Computed values

- Mg3Au2Zn2 (Cmmm), neutral vacant Au site, 28 atoms per supercell, pure elements as reference: DFT-HSE06 (remark: doubtful: it includes the strain energy of another functional's geometry) energy of formation 1.5 eV
- Pd9CuIn2 (P4/mmm), neutral vacant Pd site (site 1 of 4), 24 atoms per supercell, pure elements as reference: rVV10 (remark: doubtful: it includes the strain energy of another functional's geometry) energy of formation 0.7 eV
- Mg3Pd4Al2 (P-3m1), neutral antisite Al on the Pd sublattice (8-fold site), 36 atoms per supercell, pure elements as reference: PET-OMat-S (machine-learned potential) energy of formation 1.5 eV
- La6TaO12 (R-3), neutral vacant La site, 38 atoms per supercell, pure elements as reference: DFT-PBEsol energy of formation 13.6 eV
- Cu6CrO8 (Fm-3m), neutral vacant Cu site, 30 atoms per supercell, pure elements as reference: DFT-r2SCAN (remark: doubtful: it includes the strain energy of another functional's geometry) energy of formation 1.8 eV
- Pt3Cu2Al10 (C2/m), neutral Pt-on-Al antisite (site 1 of 5), 45-atom cell, from the pure elements: DFT-HSE06 (remark: doubtful: it includes the strain energy of another functional's geometry) energy of formation 1.0 eV
- In6GaTe6Se (Cm), neutral Ga-on-Te antisite (site 1 of 6), 42-atom cell, from the pure elements: DFT-HSE06 (remark: doubtful: it includes the strain energy of another functional's geometry) energy of formation 0.1 eV
- ScHfCu (I4mm), neutral Hf interstitial, 27 atoms per supercell, pure elements as reference: r2SCAN+D3(BJ) energy of formation 2.6 eV
- Nb2WReSe8 (Pmm2), neutral antisite Re on the Nb sublattice (site 2 of 2), 24 atoms per supercell, pure elements as reference: rVV10 energy of formation 1.1 eV
- Ti3Zn2N (P4_132), neutral H interstitial defect, 24 atoms per supercell, pure elements as reference: DFT-PBEsol energy of formation -0.4 eV
- SrMnTeO6 (P312), neutral O interstitial, 27-atom cell, from the pure elements: DFT-PBEsol energy of formation 1.6 eV
- Hf4NbN4 (I4/m), neutral N interstitial, 36 atoms per supercell, pure elements as reference: r2SCAN+SOC (remark: doubtful: it includes the strain energy of another functional's geometry) energy of formation -2.6 eV
- La2Ag3CuAl4 (P-4m2), neutral antisite La on the Al sublattice (site 1 of 3), 40 atoms per supercell, pure elements as reference: DFT-PBEsol energy of formation 1.1 eV
- MnPt2Ag (P4/mmm), neutral antisite Pt on the Ag sublattice, 32 atoms per supercell, pure elements as reference: DFT-PBEsol energy of formation -0.1 eV
- Mg4Au3Cu (R-3m), neutral vacant Au site (8-fold site), 32 atoms per supercell, pure elements as reference: PET-OMat-S (machine-learned potential) energy of formation 1.1 eV
- In9SnBi2 (P4/mmm), neutral antisite In on the Bi sublattice, 24 atoms per supercell, pure elements as reference: AM05 (remark: doubtful: it includes the strain energy of another functional's geometry) energy of formation 0.1 eV
- Ti2VSi2Ge (Cmmm), neutral V-on-Ge antisite, 36-atom cell, from the pure elements: DFT-r2SCAN energy of formation 0.5 eV
- BaPd2PSb (I4/mmm), neutral vacant Pd site (next to 4 Sb), 30 atoms per supercell, pure elements as reference: PET-OMat-S (machine-learned potential) energy of formation 1.1 eV
- La2Pt4Al3Si (P-4m2), neutral Pt interstitial, 30 atoms per supercell, pure elements as reference: DFT-r2SCAN energy of formation 0.7 eV
- Ba2ZnN2 (I4/mmm), neutral Ba interstitial, 25 atoms per supercell, pure elements as reference: DFT-PBEsol energy of formation 2.3 eV
- Sn2ZnO3 (Pmn2_1), neutral vacant O site (next to 1 Sn and 2 Zn), 24 atoms per supercell, pure elements as reference: DFT-r2SCAN (remark: doubtful: it includes the strain energy of another functional's geometry) energy of formation 3.9 eV
- Zr2PbC MAX phase, neutral antisite Zr on the Pb sublattice, 32 atoms per supercell, pure elements as reference: DFT (LDA) (remark: doubtful: it includes the strain energy of another functional's geometry) energy of formation 1.7 eV
- Ga2AlP3 (Cm), neutral Al interstitial, 36 atoms per supercell, pure elements as reference: DFT-r2SCAN energy of formation 4.4 eV
- MgLa2Au3Ga4 (P-4m2), neutral vacant Ga site (site 3 of 3), 30 atoms per supercell, pure elements as reference: AM05 (remark: doubtful: it includes the strain energy of another functional's geometry) energy of formation 1.5 eV
- Ni3Bi2Se2 (I2_13), neutral antisite Ni on the Se sublattice, 28 atoms per supercell, pure elements as reference: DFT-HSE06 (remark: doubtful: it includes the strain energy of another functional's geometry) energy of formation 3.1 eV
- Sc2GaAlN4 (C2/m), neutral vacant Ga site, 32 atoms per supercell, pure elements as reference: DFT-PBEsol energy of formation 5.7 eV
- V2Pd (Fd-3m), neutral Pd vacancy, 24-atom cell, V-rich: AM05 (remark: doubtful: it includes the strain energy of another functional's geometry) energy of formation 3.9 eV
- In6NPAs4 (C2), neutral antisite P on the As sublattice (site 2 of 4), 36 atoms per supercell, pure elements as reference: DFT-r2SCAN energy of formation 0.1 eV
- Ca3Cu3Zn8 (C2/m), neutral Zn vacancy (5-fold site), 28-atom cell, from the pure elements: DFT-PBEsol energy of formation 1.1 eV
- HfAgZn (P-62m), neutral vacant Ag site (next to 2 Ag, 3 Hf and 6 Zn), 27 atoms per supercell, pure elements as reference: r2SCAN+SOC (remark: doubtful: it includes the strain energy of another functional's geometry) energy of formation 0.9 eV
- In3Al4P2As5 (Cm), neutral antisite P on the As sublattice (site 4 of 5), 42 atoms per supercell, pure elements as reference: DFT (LDA) (remark: doubtful: it includes the strain energy of another functional's geometry) energy of formation -0.1 eV
- HfNi2ZnAl4 (I4/mmm), neutral Hf vacancy, 32-atom cell, from the pure elements: SevenNet-0 (machine-learned potential) energy of formation 1.8 eV